DFT results

According to PET-OMat-S (machine-learned potential), Ag substituting for Pt in 1T-PtSe2 (P-3m1) (1 in 9) (remark: doubtful: it includes the strain energy of another functional's geometry) has an energy of substitution of 1.6 eV.

At the PBEsol level, substitutional Ta on the Zr site (Ta<sub>Zr</sub>) (14-fold site) in Zr<sub>9</sub>Mo<sub>4</sub>O<sub>3</sub> (#194) (sublattice concentration 1/18) shows an energy of substitution of 0.7 eV.

At the HSE06 level, Pb substituting for Al in LiCd2AlSe4 (I-4) (1 in 5) (remark: doubtful: it includes the strain energy of another functional's geometry) shows an energy of substitution of 2.5 eV.

According to SevenNet-0 (machine-learned potential), substitutional Pb on the Sb site (Pb<sub>Sb</sub>) (4-fold site) in Ca<sub>2</sub>Rh<sub>4</sub>InSb<sub>3</sub> (#21) (sublattice concentration 1/9) has an energy of substitution of 0.8 eV.

According to rVV10, substitutional As on the Te site (As<sub>Te</sub>) (site 2 of 3) in ordered Sb<sub>2</sub>Se<sub>1.5</sub>Te<sub>1.5</sub> (#8) (sublattice concentration 1/9) has an energy of substitution of 0.6 eV.

According to r2SCAN, Sb substituting for Te (site 2 of 4) in Hf4ZrSe6Te4 (P3m1) (1 in 12) (remark: doubtful: it includes the strain energy of another functional's geometry) has an energy of substitution of 1.7 eV.

At the r²SCAN+rVV10 level, substitutional Cl on the O site (Cl<sub>O</sub>) (site 3 of 4) in Ruddlesden–Popper Ca<sub>3</sub>Mn<sub>2</sub>O<sub>7</sub> (#36) (sublattice concentration 1/28) (remark: not the ground state; doubtful: it includes the strain energy of another functional's geometry) shows an energy of substitution of 3.2 eV.

At the PET-OMat-S (machine-learned potential) level, In substituting for Pb in SbPbF7 (P-1) (1 in 4) (remark: doubtful: it includes the strain energy of another functional's geometry) shows an energy of substitution of 1.6 eV.

At the PET-OMat-S (machine-learned potential) level, substitutional Ti on the W site (Ti<sub>W</sub>) in ε-Fe2N-type ditungsten carbide (sublattice concentration 1/18) shows an energy of substitution of -1.7 eV.

At the r2SCAN level, substitutional Ge on the Al site (Ge<sub>Al</sub>) in CaAl<sub>2</sub>Te<sub>4</sub> (#66) (sublattice concentration 1/12) shows an energy of substitution of 1.8 eV.

According to HSE06, substitutional As on the Ge site (As<sub>Ge</sub>) in Sc<sub>3</sub>CoIn<sub>3</sub>Ge<sub>2</sub> (#157) (sublattice concentration 1/6) has an energy of substitution of -0.2 eV.

According to optB88-vdW, La substituting for Sc (12-fold site) in Sc3AsTe (P21/m) (1 in 18) (remark: doubtful: it includes the strain energy of another functional's geometry) has an energy of substitution of -0.1 eV.

According to optB88-vdW, substitutional Ag on the Mg site (Ag<sub>Mg</sub>) in BaMgCu<sub>2</sub> (#166) (sublattice concentration 1/8) (remark: doubtful: it includes the strain energy of another functional's geometry) has an energy of substitution of 0.1 eV.

At the rev-vdW-DF2 level, substitutional Lu on the Pt site (Lu<sub>Pt</sub>) in Ti<sub>3</sub>Pt (#223) (sublattice concentration 1/8) (remark: doubtful: it includes the strain energy of another functional's geometry) shows an energy of substitution of 4.3 eV.

At the rVV10 level, substitutional Mo on the Sn site (Mo<sub>Sn</sub>) in romarchite (tin monoxide) (sublattice concentration 1/16) shows an energy of substitution of 2.4 eV.

According to r2SCAN, substitutional Ge on the Ga site (Ge<sub>Ga</sub>) in Y<sub>5</sub>Ru<sub>2</sub>Ga (#69) (sublattice concentration 1/4) has an energy of substitution of -0.5 eV.